DFT results

Formula & System & Functional & Remark & Result \\
\hline
clean Ru(0001) surface & reaction SiMe2Cl2 → SiC2H6* + Cl* + Cl* (SiMe2Cl2 = dichlorodimethylsilane), 1.01 nm² surface unit cell & r2SCAN+rVV10 & not checked against measurements & annealed-surface reaction energy, separated reactants to adsorbed products -3.36 eV \\
elementary step CH$_{3}$CH(CH$_{3}$)OH* + * → CH$_{3}$CH(CH$_{3}$)O* + H* on Mo(110) & - & optB88-vdW//rev-vdW-DF2 & not checked against measurements & Δ$_{r}$E for separately adsorbed species -1.60 eV \\